Calculated properties

vdW-DF-cx run on V8NiPd2Pt (space group C2/m) (remark: doubtful: it includes the strain energy of another functional's geometry) finished: ΔE_mix vs. Cmmm V₄NiPd and Cmmm V₄PdPt = 4.736 meV per atom